crystal  space group  case  functional  remark  E_form [eV]
tungsten  -  neutral N at an interstitial site (N_i), 32-atom cell, from the pure elements  rev-vdW-DF2  doubtful: it includes the strain energy of another functional's geometry  0.64
MoWTaN3  P3m1, trigonal  neutral W vacancy (VW), 24-atom cell, from the pure elements  PET-OMAD-S (machine-learned potential)  -  -0.86
vanadium disulfide  P6_3/mmc, hexagonal  neutral S vacancy (Vac_S), 24-atom cell, S-rich  PBE+D3(BJ)  -  2.02
Al4As3P  P-43m  neutral P vacancy, 32-atom cell, from the pure elements  MACE-MPA-0 (machine-learned potential)  -  3.62